r2SCAN+rVV10 gives the reaction MoO2Cl2 → MoO2Cl* + Cl* at a full inhibitor layer of aniline (bound by aniline → C6H6N* + H*; 1.7 per nm²) on clean a-HfO₂ surface (lateral cell area: 1.19 nm²) (remark: not checked against measurements; in the adsorbed product the ligand only bridges to the surface; one patch of a glass that a learned potential made) a reaction energy from the separated reactants to the adsorbed products of -1.13 eV.

r2SCAN+rVV10 gives the reaction Co(CO)2* + H2 → CoH(CO)2* + H* (with that H on an atom that held the fragment) on methylated amorphous SiO2 (a model of SiOCH), with 2.8 Si-CH3 and 1.4 OH per nm², carrying the product of O-H* + CoCp(CO)2 → O-Co(CO)2* + CpH (1.45 nm² cell) (remark: not checked against measurements; a structure isn't fully relaxed; one patch of a glass that a learned potential made; the slab may have a lower form) a transition-state energy referenced to the reactants at infinite separation of 0.25 eV and a reaction energy from the separated reactants to the adsorbed products of -0.26 eV.

transition-state theory on rev-vdW-DF2//r2SCAN+rVV10 predicts that the reaction [C5H7O2]* + Ru(EtCp)(NC4H4) → EtCp* + [C5H7O2]Ru(NC4H4)* (Ru(EtCp)(NC4H4) = (ethylcyclopentadienyl)(pyrrolyl)ruthenium) at a full inhibitor layer of acetylacetone (enol) (bound by Hacac → C5H7O2* + ½ H2; 3.4 per nm²) on TiN(100) (clean surface) (10 Pa gas pressure, 1.78 nm² cell) (remark: not checked against measurements; from a constrained structure, not a true saddle; its electronic state is in doubt; the final products' energy is unknown; with estimated vibrations) has a common logarithm of the net per-site reaction rate in s⁻¹ at 150 °C, competition from other reactions ignored of -78.8, a common logarithm of the net per-site reaction rate in s⁻¹ at 250 °C, competition from other reactions ignored of -63.9 and a common logarithm of the net per-site reaction rate in s⁻¹ at 350 °C, competition from other reactions ignored of -53.8.